Computed values

With r²SCAN-D4//ωB97X-D3(BJ), we obtain for gaseous ZrCpMe (name: (cyclopentadienyl)(methyl)zirconium) (remark: not checked against measurements) an IP_vert of 6.02 eV, an adiabatic ionization energy (AIE) of 5.77 eV and a vertical first electron affinity of 0.53 eV.

With ωB97M-V//ωB97X-D3(BJ), we obtain for gaseous Si(GeH3)F3 (name: trifluoro(germyl)silane) a cation relaxation energy (E_relaxed − E_neutral geometry) of -1.14 eV.

With ωB97M-V/SMD//B3LYP-D4, we obtain for the aqueous cleavage of the Si-O bond of Si(OH)3-OH by HF (no further explicit waters, etchant at 1 mol/L, associative path) (remark: this method missed its lab check) a ΔG of the reactant complex vs. separated reactants (25 °C) of 7.0 kJ/mol, a ΔG‡(TS1) vs. separated reactants (Si–F formation + H transfer, 25 °C) of 94.2 kJ/mol, a relative Gibbs energy of the intermediate adduct (25 °C, separated reactants taken as zero) of 3.1 kJ/mol and a Gibbs free energy of the product complex relative to the separated reactants at 25 °C of -30.9 kJ/mol.

With B3LYP-D4/C-PCM, we obtain for the transition state in the aqueous cleavage of the Al-N bond of [Al(OH)3-NH2]⁻ (a cluster model of AlN in an alkali) by acid hydrolysis with H3O⁺ (3 further explicit waters, etchant at 1 mol/L, hydrolysis; at this point: Al-N breaks) an Al-N bond distance (bond to the leaving group) of 3.046 Å and an unsigned wavenumber of the imaginary mode of 137 1/cm.

With ωB97M-V//ωB97X-D3(BJ), we obtain for gaseous SiH3(nPr) (name: propylsilane) a C 2p component of the MO emptied upon vertical ionization of 61 %, a H 1s component of the MO emptied upon vertical ionization of 18 %, a Si 3p component of the MO emptied upon vertical ionization of 18 % and a root-mean-square radius of the orbital emptied on vertical ionisation of 1.9 Å.

With one-shot HSE06 on r²SCAN+rVV10 orbitals and geometries, we obtain for a free-standing (111) film of 5 cation layers cut from monoclinic (P21/c) HfO2 (with 1 × (3 O replaced by 2 N) on each face per 49 Å² cell) (remark: not checked against measurements) a surface formation energy (mean of both faces, relative to the crystal and free NH3 and H2O at 0 K) of 3.0 J m-2, an energy with respect to the bulk monoclinic (P21/c) phase and isolated NH3 and H2O molecules at 0 K of 908.0 meV per cation, a formation energy from the clean slab per 2 N substituted for 3 O (NH3 consumed, H2O released, negative if exothermic) of 4.983 eV and an IP − IP_bare (each from the bulk valence band edge and averaged over both faces) of -0.72 eV.

With B2GP-PLYP-D3(BJ)//ωB97X-D3(BJ), we obtain for the gas-phase dissociative ionization e⁻ + SiMe3(NHtBu) → SiMe3 + NHtBu⁺ (rearranged) + 2 e⁻ (remark: not checked against measurements) a thermodynamic threshold energy at 0 K of 9.26 eV.

With r²SCAN+rVV10, we obtain for one CH4 molecule in porous organosilicate glass (SiCOH) with two methyl groups to three Si (modelled as Si27C18O45H54) (at one cell's lowest site, centred 2.91 Å from the nearest atom of the undisturbed glass, closest contact H to H 2.51 Å, at rest) (remark: the glass is a bond-switching model) a harmonic wavenumber ν̃ of the 7th highest guest mode in a rigid glass matrix of 1320 1/cm, a harmonic wavenumber ν̃ of the 8th highest guest mode in a rigid glass matrix of 1310 1/cm, a harmonic wavenumber ν̃ of the 9th highest guest mode in a rigid glass matrix of 1300 1/cm, a harmonic wavenumber ν̃ of the 10th highest guest mode in a rigid glass matrix of 140 1/cm, a harmonic wavenumber ν̃ of the 11th highest guest mode in a rigid glass matrix of 130 1/cm and a harmonic wavenumber ν̃ of the 12th highest guest mode in a rigid glass matrix of 100 1/cm.

With DFT (r2SCAN), we obtain for an O atom (bonded to 1 In and 3 Zn; 3.99 Å from the defect) at interstitial H (charge -1; as H on metal; nearest metals Zn at 1.7 Å, In at 1.9 Å, Zn at 2.5 Å, In at 2.9 Å and Zn at 3.2 Å) in non-crystalline In–Ga–Zn oxide with [In]:[Ga]:[Zn] = 1:1:4 (remark: not checked against measurements; a learned potential made the glass; usually not the lowest form at this charge; without the cell's charged background, about 0.2 eV higher per unit of positive charge; with the core hole its sign may differ) a ΔE_B(O 1s, initial state) with respect to the pristine-film O average of -0.36 eV and an initial-state contribution to the O 1s binding energy shift, referenced to the same atom with no defect present of -0.23 eV.

With RPBE at r²SCAN's lattice, we obtain for the W–N complex (W_In–N_O) in IGZO (P2/m, no. 10) (Ga and Zn ordered in rows, charge +2, Cs symmetry, local vibrational mode: the only one, mainly a stretch of W-N) (remark: its lab check passed, but had no case like this) a mode frequency (harmonic) of 893 1/cm.

With r²SCAN + dilute-defect thermodynamics, we obtain for pentatitanium trisilicide (P63/mcm, no. 193) (off-stoichiometric, +0.2 at.% Si) (remark: this method missed its lab check on diffusion in compounds; a lower path may exist) an effective activation energy for Si-vacancy-mediated diffusion in the basal plane at 300 °C (formation + migration) of 7.94 eV.

With hybrid DFT (HSE06), we obtain for H substituting for O in a TiN(001)/monoclinic HfO2(010)/TiN(001) stack carrying 3.7 extra O atoms per nm² (2.0 angstrom from the electrode's outer atomic plane at interface no. 1, bonding partners 2 Hf and 1 Ti, 9.4×10¹³ per square centimetre) (remark: one site in one model; only its sign was checked against measurements) a change in the barrier to electrons at the gate electrode (positive when the effective work function goes up) of -0.02 eV.

Calculations on the aqueous cleavage of the Si-As bond of SiH2(OH)-AsH2 (a cluster model of arsenic-doped silicon) by water (neat H₂O, direct path not via an adduct, 3 added explicit H₂O) with ωB97M-V/SMD//B3LYP-D4 (remark: this method missed its lab check) yield a gas-phase electronic energy component of the Gibbs free energy of activation at 25 °C of 123.5 kJ/mol, a continuum solvation correction ΔΔG_solv to the free-energy barrier at 25 °C of -85.3 kJ/mol, a ΔZPE term of the free-energy barrier ΔG‡ at 25 °C of 2.8 kJ/mol, a thermal enthalpy contribution to ΔG‡ at 25 °C of 0.6 kJ/mol and a -TΔS term in the Gibbs free energy barrier at 25 °C of 35.5 kJ/mol.

Calculations on HCN* decomposition to CN* + H* on the Si termination of C49-TiSi2(021) in the a < c < b cell setting with RPBE//rev-vdW-DF2 (remark: not checked against measurements) yield a Δ_rE for separately adsorbed species of 0.35 eV.

With r²SCAN + T-matrix and Boltzmann transport, we obtain for Mg on Zn's site in wurtzite ZnO (P63mc) (neutral, 1e20 defects/cm³) (remark: this method missed its lab check; the longest shear waves are probably too slow) a mean rate of pure mass-difference scattering of phonons by defects at 0.5 THz of 0.0048 ns⁻¹ and a mean rate of pure mass-difference scattering of phonons by defects at 1 THz of 0.068 ns⁻¹.

Calculations on the gas-phase oxidative addition CoCp(CO) + H2 → CoH2Cp(CO) with ωB97X-D3(BJ) yield a change in entropy from reactants to products at 298 K and 1 bar of -138.4 J/(mol K) and a ΔZPE of reaction of 19.8 kJ/mol.

Calculations on O3* → O2* + O* on Ir(111) at a MeCp precoverage of 1.2 nm⁻² (surface cell area 1.61 nm²) with RPBE//rev-vdW-DF2 (remark: not checked against measurements; an adsorbed state may be short-lived; it may split as it lands) yield a Δ_rE for separately adsorbed species of -1.97 eV.

With DFT (r2SCAN), we obtain for a Zn atom (bonded to 5 O; 3.99 Å from the defect) at an O vacancy holding one H (charge +1; as H on metal; the missing O was bonded to 3 In and 1 Zn; nearest metals Zn at 1.9 Å, In at 2.2 Å, In at 2.6 Å, In at 2.7 Å and Zn at 2.7 Å) in amorphous In-Zn oxide (In:Zn = 1:1) (remark: not checked against measurements; a learned potential made the glass; without the cell's charged background, about 0.2 eV higher per unit of positive charge; with the core hole its sign may differ) a ΔE_B(Zn 1s, initial state) with respect to the pristine-film Zn average of -0.28 eV and an initial-state contribution to the Zn 1s binding energy shift, referenced to the same atom with no defect present of -0.03 eV.

Calculations on the gas-phase dissociation Nb(NtBu)H → Nb(NtBu) + H with CCSD(T)//ωB97X-D3(BJ) (remark: not checked against measurements; some of this molecule's thresholds have a large triples correction) yield a bond dissociation energy (BDE) at 0 K of 2.85 eV.

With DFT (PBEsol), we obtain for the band of the Si-C stretch of CH2 bonded to C and Si (mixed with the skeletal bend at Si bonded to C, two Cl and O; symmetric Si-O stretch of O bonded to two Si; one mode per cell) at the reacting site after the step O-H* + Si(nPr)Cl3 → O-Si(nPr)Cl2* + HCl on Q³ α-cristobalite SiO2(101) surface (4.9 SiOH nm⁻²) (cell area 1.6 nm²) (remark: the product may have lower forms) a mean length of the bonds involved in the stretch of 1.846 Å.

Calculations on an O atom (neighbours Ga at 1.83 Å (which has 3 O), Zn at 1.95 Å (4 O), Zn at 2.01 Å (4 O); 3.25 Å from the defect) at an O vacancy (charge +1; the missing O was bonded to 1 Ga and 3 Zn; nearest metals Ga at 1.7 Å, Zn at 1.8 Å, Zn at 2.6 Å, Zn at 2.6 Å and Zn at 3.5 Å) in Ga-Zn-O in the amorphous phase (Ga:Zn at. ratio 1:2) with DFT (r2SCAN) (remark: not checked against measurements; a learned potential made the glass; this form is never the stable one in HSE06) yield a Fermi contact coupling A_iso of ¹⁷O of -46.2 MHz, a principal ¹⁷O HFCC (smallest in magnitude) of -33.6 MHz, an oxygen-17 principal hyperfine parameter A of intermediate magnitude of -33.9 MHz and a principal ¹⁷O hyperfine coupling constant of largest magnitude of -71.2 MHz.

With scalar-relativistic MP2, we obtain for the Nb + Ir system (two neutral atoms in free space) (lowest-lying state found, central collision (b = 0), energy in the centre-of-mass frame) (remark: not checked against measurements; lacks spin-orbit coupling, which matters here) a closest-approach distance at 30 eV of 1.364 Å and a closest-approach distance at 100 eV of 1.157 Å.

With harmonic transition-state theory on optB88-vdW//rev-vdW-DF2, we obtain for the reaction Ru(tmm)(CO)3* → Ru(CH2C(CH)CH2)(CO)3* + H* on Al-terminated RuAl(100) precovered with 1.9 tmm per nm² (1.61 nm² cell, tmm: trimethylenemethane) (remark: the same calculation in rev-vdW-DF2 missed its lab check on clean surfaces' barriers; any barrier to entering the layer is left out; may be too fast, as any rise to the separated fragments isn't counted) a log10 γ (reaction probability per gas-phase collision with the surface, no blocking by the layer, 300 °C) of -0.1.

Calculations on gaseous Mo(NtBu)Me⁺ (triplet, cation of: (tert-butylimido)(methyl)molybdenum) with ωB97X-D3(BJ) yield a q_Hirshfeld(Mo) of 0.90 e, a NtBu Hirshfeld charge of 0.14 e, a net Hirshfeld charge on the Me ligand of -0.04 e, a Hirshfeld spin population ρ_spin(Mo) of 2.10, a Hirshfeld spin on the t-butylimido ligand of -0.15 and a Hirshfeld-partitioned spin population of the methyl fragment of 0.06.

Calculations on the reaction Ru(tmm)(CO)3 → Ru(tmm)(CO)2* + CO (Ru(tmm)(CO)3 = tricarbonyl(trimethylenemethane)ruthenium) on amorphous WO3 with an OH density of 4.1 nm⁻², as a model of native W oxide (1.46 nm² supercell) with r²SCAN+rVV10 (remark: this method missed its lab check on barriers; one patch of a glass that a learned potential made) yield an activation energy from the adsorbed state of 1.65 eV and a ΔE_TS (vs. separated reactants) of 0.93 eV.

Calculations on Sc-doped, O-deficient tetragonal ZrO2 (P42/nmc) with Sc on 6.25% of cation sites and compensating vacancies on 1.56% of O sites (in-plane lattice fixed to the polar phase's (111) plane at 0% biaxial strain, most stable orientation of this phase, one Zr30Sc2O63 special quasirandom structure) with r²SCAN+rVV10 yield a mean Bader charge on Sc atoms of 2.12 e, a mean Bader charge on Zr atoms of 2.69 e and a mean Bader charge on O atoms of -1.35 e.

Calculations on Si at the Al position (Si_Al) in CuAl (C2/m, no. 12) (Al 4i site having Cu as its 1NN at 2.43 Å, cell setting with β = 125°) with LAK + defect scattering theory (remark: not checked against measurements) yield a direction-averaged residual resistivity per atomic percent in the dilute limit of 2.06 μΩ cm per at.%.

Calculations on the reaction cyclo[CCCH2CH2CCCH2CH]* → cyclo[CCCH2CH2CCCHCH]* + H* on Ru(0001) with rev-vdW-DF2 (remark: not checked against measurements) yield a Δ_rE for separately adsorbed species of -0.28 eV.

With rev-vdW-DF2//r²SCAN+rVV10, we obtain for ClF3/r-SnO2(110) (clean) (molecularly adsorbed at 0.78 per nm²) (remark: not checked against measurements; depends on the slab's thickness; at best metastable, as a reacted form is lower in r2SCAN+rVV10) an electronic adsorption energy ΔE_ads, exothermic negative of -0.82 eV.

With B2GP-PLYP-D3(BJ)//ωB97X-D3(BJ), we obtain for the gas-phase dissociation InCl(NMe2)2 → In(NMe2)2 + Cl (remark: not checked against measurements) a bond dissociation energy (BDE) at 0 K of 3.98 eV.

Calculations on the gas-phase reaction [YBr3]2 → 2 YBr3 with PBE0-D3(BJ) (remark: not checked against measurements) yield a heat of dissociation at 298 K of 200.4 kJ/mol and a ΔS(298 K, 1 bar) for the reaction of 177 J/(mol K).

With DFT (LDA), we obtain for polar orthorhombic (Pca21) HfO2 with Nb on 12.5% of the cation sites and N on 6.25% of the anion sites (zero stress, one Hf28Nb4O60N4 special quasirandom structure (SQS)) an orientationally averaged static dielectric constant, clamped cell of 23.3, an ε_a at fixed strain (static, long axis) of 21.1, an ε_b at fixed strain (static) of 25.6 and a static dielectric constant along the polar c axis at fixed strain of 23.2.